As on Si's site next to interstitial Si in diamond cubic Si (space group Fd-3m) (net spin 0 μB at charge +3 and 1 μB at charge +2) was studied in r2SCAN (remark: one charge is never the lowest (negative U); the pair isn't bound at some charges; one charge would lose its carrier to a band), where its mass-weighted displacement ΔQ between the charge states (+3/+2) equals 2.70 amu^½ Å and its largest displacement of an atom between the charge states (+3/+2) equals 0.46 Å.
Ge on Al's site next to a vacancy of O in α-Al2O3 (space group R-3c) (net spin 0 μB at charge +3 and 1 μB at charge +2, in a metastable form at charge +3) was studied in HISS (remark: one charge is never the lowest (negative U); the pair isn't bound at some charges; such values missed their lab check), where its vertical emission energy if radiative (electron capture at charge +3) equals 4.57 eV, its vertical photoionization energy (electron release from charge +2) equals 8.31 eV, its vertical emission energy if radiative (hole capture at charge +2) equals 1.13 eV and its vertical photoionization energy (hole release from charge +3) equals 4.87 eV.
Within harmonic transition-state theory on optB88-vdW//rev-vdW-DF2, the surface reaction SiI3_ads → SiI2_ads + I_ads on tetragonal MoSi2(110) terminated by both Mo and Si atoms (remark: the same calculation in rev-vdW-DF2 missed its lab check on barriers) is found to have a log10 of the forward rate constant in s⁻¹ (200 °C) of 10.1, a log10 of the forward rate constant in s⁻¹ (300 °C) of 10.6, a log10 of the forward rate constant in s⁻¹ (400 °C) of 11.0 and a log10 of the backward rate constant in s⁻¹ (300 °C, per site at unit coverages) of 7.9.
the cleavage of SiH2I2* into SiHI2* and H* on the (111) face of Ni/Si-terminated NiSi predosed with 0.6 iPr-dad per square nanometre (1.54 nm² cell, iPr-dad: 1,4-diisopropyl-1,4-diazabutadiene) was studied in harmonic transition-state theory on optB88-vdW//rev-vdW-DF2 (remark: the same calculation in rev-vdW-DF2 missed its lab check on clean surfaces' barriers; an adsorbed state may be short-lived; a lower path, on which other bonds change too, may exist; further bonds break past the saddle), where its log10 of the forward rate constant in s⁻¹ (200 °C) equals 0.5, its log10 of the forward rate constant in s⁻¹ (300 °C) equals 2.7 and its log10 of the forward rate constant in s⁻¹ (400 °C) equals 4.2.
an individual In adatom at the Pt(111) B-step with triangular microfacets was studied in transition-state theory on RPBE with PBEsol's prefactor (remark: the same calculation in r2SCAN+rVV10 missed its lab check on barriers; the program warned about an electronic state), where its rate per path of descending the step by a hop (25 °C) equals 1.1e+09 s⁻¹, its rate per path of descending the step by a hop (100 °C) equals 4.3e+09 s⁻¹, its rate per path of descending the step by a hop (250 °C) equals 2.1e+10 s⁻¹ and its rate per path of descending the step by a hop (400 °C) equals 5.1e+10 s⁻¹.
SiCl3I* → SiCl2I* + Cl* on the Si-terminated Mo5Si3(110) surface was studied in rev-vdW-DF2 (remark: this method missed its lab check; DFT didn't follow the whole path), where its activation barrier from the adsorbed reactant equals 0.17 eV and its energy of the transition state relative to the gas-phase reactant equals -0.47 eV.
Within HSE06-D3//r2SCAN+rVV10, acetylacetone (enol) adsorbed on bare rutile GeO2(110) (coverage 0.93 per nm², reacted: split into C5H7O2 (on Ge) and H (on O), 1 O-H bond opened) (remark: depends on the slab's thickness; other products may be lower) is found to have a reactive adsorption energy from the gas (negative if exothermic) of -2.55 eV.
A surface Zr atom (bonded to 6 O, and to N of the adsorbate; 1.5 Å below the adsorbate-free surface's top heavy atom) beside intact adsorbed trisilylamine on (-111)-oriented monoclinic ZrO2 after surface hydroxylation (4.5 × 10¹⁴ OH/cm² in bridging sites) (coverage 0.75 per nm²) was studied in r2SCAN ΔSCF on r2SCAN+rVV10 geometries (remark: its lab check passed, but had no case like this; less sure for a transition metal in a compound), where its core-level Zr 3d5/2 binding-energy shift (relative to the substrate's own line) equals -0.01 eV, its initial-state part of the Zr 3d5/2 shift (relative to the substrate's own line) equals -0.06 eV and its final-state (screening) part of the Zr 3d5/2 shift (relative to the substrate's own line) equals 0.05 eV.
A Ti atom (bonded to 4 Br, and to O of the surface) of intact adsorbed TiBr4 on trimethylsilylated α-cristobalite SiO2(101) (2.4 OSiMe3/nm², 2.4 OH/nm²) (coverage 0.61 per nm²) was studied in HSE06 ΔSCF on r2SCAN+rVV10 geometries (remark: not checked against measurements; one of several forms of this termination; less sure, as electrons probably drifted into a level that the hole pulls down; less sure for a transition metal in a compound), where its core-level Ti 2p3/2 binding-energy shift (relative to Ti bonded to 4 Br in gaseous TiBr4) equals -1.42 eV.
HCN(ads) → CN(ads) + H(ads) on Al/Cu-terminated θ-CuAl2(101) was studied in optB88-vdW//rev-vdW-DF2 (remark: not checked against measurements), where its reaction energy (each species adsorbed separately) equals 0.42 eV.
iridium diffusion along the (10-12)[1-210] symmetric tilt grain boundary in hexagonal close-packed ruthenium was studied in r2SCAN (remark: this method missed its lab check), where its segregation energy from its most stable site in bulk Ru (negative if bound) equals 0.03 eV.
Within harmonic transition-state theory on r2SCAN+rVV10//rev-vdW-DF2, the dissociation of adsorbed Ta(CH3)3Cl2 into adsorbed Ta(CH3)2Cl2 and CH3 on Si-terminated TaSi2(10-12) with 7.9 preadsorbed Cl atoms per nm² (1.53 nm² cell) (remark: the same calculation in rev-vdW-DF2 missed its lab check on clean surfaces' barriers; the surface itself rearranges; counts from the reactant's rearranged layer; the top may be too high, as its layer is in a higher form than the reactant's; may include a further rebuilding of the surface; DFT didn't follow the whole path; may be too fast, as any rise to the separated fragments isn't counted) is found to have a log10 of the reaction probability per collision from the gas (300 °C, if the layer doesn't block it) of -11.7.
an extra La atom in amorphous Na2Si2O5 (Fermi level at mid-gap) was studied in HSE06 on r2SCAN geometries (remark: not checked against measurements; a learned potential made the glass), where its most stable charge state equals 3 e.
An O atom (bonded to 2 Ga and 1 Zn at 1.82 to 2.05 Å) in a-GaZnO (Ga:Zn = 1:1) (defect-free, quenched sample 3) was studied in r2SCAN with semicore states (remark: such values missed their lab check; a learned potential made the glass), where its quadrupole coupling C_Q of ¹⁷O equals 3.66 MHz.
Within r2SCAN+rVV10//rev-vdW-DF2, the reaction Rh(CH2CHCH2)(CO)2* → Rh(CO)2* + CH2CHCH2* on Si-terminated MnP-type RhSi(011) (axes b < a < c) precovered with 7.6 Cl per nm² (1.58 nm² cell) (remark: the same calculation in rev-vdW-DF2 missed its lab check on clean surfaces' barriers; the layer rearranges into a higher form than its reference, and a lower one may exist; the barrier may be too high, as the path starts above the reactants' lowest state) is found to have an activation barrier from the adsorbed reactant of 0.72 eV.
the reaction Ni(cyclo[CCHCHCHCH])* → Ni* + cyclo[CCHCHCHCH]* on Al-terminated NiAl(100) was studied in r2SCAN+rVV10//rev-vdW-DF2 (remark: this method puts whole depositions too far uphill), where its reaction energy (each species adsorbed separately) equals 0.28 eV.
interstitial O near the interface of amorphous Hf0.5Zr0.5O2 on amorphous SiO2 (4.0 Å into the amorphous Hf0.5Zr0.5O2 from interface 1, bonded to 3 Hf + 1 O at charge +2, bonded to 1 Hf + 1 Si at charge -2) was studied in HSE06 (remark: one site in one model; the defect moves or rebonds away from this site), where its net spin moment (charge state +1) equals 1 μB, its length of the O atom's shortest bond, to Hf (charge state +1) equals 2.250 Å, its intrinsic atomic orbital (IAO) charge of the O atom (charge state +1) equals -0.49 e and its largest Hirshfeld spin of one atom, on O (charge state +1) equals 0.78 μB.
the gas-phase abstraction Ga(CH3)3 + NH2 → Ga(CH2)(CH3)2 + NH3 was studied in ωB97M-V//ωB97X-D3(BJ), where its Eckart tunneling factor at the highest transition state (100 °C) equals 4.6, its Eckart tunneling factor at the highest transition state (200 °C) equals 2.6, its Eckart tunneling factor at the highest transition state (300 °C) equals 2 and its Eckart tunneling factor at the highest transition state (400 °C) equals 1.6.
Within r2SCAN, one impact of a neutral 50 eV Kr atom on slab of Si0.5Ge0.5(100)-(2×1) with one Cl at each end of every surface dimer (incident along the normal, on a line that passes 0.53 Å from Cl 2.0 Å above the top and 1.22 Å from Ge at the top, slab at 0 K) (remark: not checked against measurements; the slab is thin for this impact; a longer run might end differently; one trajectory, not a mean) is found to have a lasting energy change (of the relaxed slab and whatever left it, at rest, over the untouched slab and the free projectile) of 5.30 eV.
A C atom (bonded to 3 H and C; C-C 1.53 Å) of intact adsorbed GaEt3 on bare (0001) β-Si3N4 (coverage 0.67 per nm²) was studied in r2SCAN on r2SCAN+rVV10 geometries (remark: the surface is metastable, as it has a lower form; partly dissociated, with a bond stretched by over 18%; at best metastable, as a reacted form is lower), where its Bader charge of C (ground state) equals -0.01 e, its Bader charge of C (with the core hole, counting its charge) equals -1.10 e and its adsorbate's gain of Bader electrons with the core hole (which overstates the charge transfer) equals 0.16.
The complex formed by a Si atom occupying a Hf lattice site and a Si atom occupying a Hf lattice site (Si_Hf–Si_Hf) in HfO2 (space group Pca2_1) (charge -2, C1 symmetry, atom: the defect's Si with the shorter distance to its nearest O, with 3 O, 1 Si and 1 Hf as neighbours) was studied in r2SCAN, where its on-site force constant (stiffest axis, with all other atoms held) equals 49.8 eV/Å², its on-site force constant (middle axis, with all other atoms held) equals 35.3 eV/Å² and its on-site force constant (softest axis, with all other atoms held) equals 18.1 eV/Å².
Within rev-vdW-DF2, the reaction H2* → 2 H* on Si-terminated C54-TiSi2(111) precovered with 10.3 Cl per nm² (1.36 nm² cell) (remark: this method missed its lab check on clean surfaces' barriers; the surface itself rearranges; the layer rearranges into a lower form than its reference; an adsorbed state may be short-lived; the layer has a lower arrangement that the search missed; the barrier may be far too high, as the path may not begin at the reactant's lowest pose; counts from the reactant's rearranged layer; the top may be too high, as its layer is in a higher form than the reactant's; may include a further rebuilding of the surface) is found to have an activation barrier from the adsorbed reactant of 0.46 eV.
Within HSE06, an Ir atom occupying a Sn lattice site (Ir_Sn) in rutile SnO2 (space group P4_2/mnm) (net spin 2 μB at charge +1 and 1 μB at charge 0) (remark: such values missed their lab check) is found to have an emission width at 0 K (hole capture at charge 0) of 0.48 eV.
Within r2SCAN+rVV10, a supported Bi_3 cluster on a single layer of MoTe2 (lowest heaped or upright form) is found to have a shortest Bi-Bi distance within the cluster of 2.81 Å, a shortest distance to a surface Te atom of 2.91 Å, a net Bader charge on the cluster of 0.05 e, a net Hirshfeld spin moment on the cluster of 0.6 μB and an adhesion energy against the free cluster frozen in this shape (positive if bound) of 0.80 eV.